Calculated properties

| Formula | Space group | Case | Theory | Remark | Result |
|---|---|---|---|---|---|
| SiO2 | Pccn | +3% biaxial strain in the (100) plane | optB88-vdW | - | mh* (harmonic average over directions) 2.529 m_e; ΔE vs. the undeformed cell 13.75 meV atom⁻¹; mean in-plane normal stress in the tension-positive convention 5.372 GPa |
| Ruddlesden-Popper Sr₂TiO₄ | - | at 2 GPa | WC | - | mh* (harmonic average over directions) 1.384 m_e |
| Ti₂N₂FBr | Pmm2, No. 25 | - | r2SCAN | doubtful | mh* (harmonic average over directions) 0.351 m_e |
| ordered Mg₀.₅Zn₀.₅SiN₂ | Pc, No. 7 | at 10 GPa | PBEsol | - | mh* (harmonic average over directions) 1.108 m_e |